Calculated properties

Compound & System & Method & Remark & log₁₀ of the net reaction rate per surface site (s⁻¹) at 150 °C, side reactions ignored & log₁₀ of the net reaction rate per surface site (s⁻¹) at 250 °C, side reactions ignored & log₁₀ of the net reaction rate per surface site (s⁻¹) at 350 °C, side reactions ignored \\
\hline
amorphous SiO2 with 4.1×10¹⁴ OH/cm² & reaction O-H* + HfCpCl3 → O-Hf(C5H5)Cl2* + HCl (HfCpCl3 = trichloro(cyclopentadienyl)hafnium) at a full inhibitor layer of acetic acid (bound by AcOH + OH* → C2H3O2* + H2O; 3.4 per nm²), less one molecule per cell,, A = 1.45 nm², P = 10 Pa & transition-state theory on HSE06-D3(BJ)//r2SCAN+rVV10 & not checked against measurements; one patch of a glass that a learned potential made; the slab has a lower form; with estimated vibrations & 1.9 & 1.3 & 1.0 \\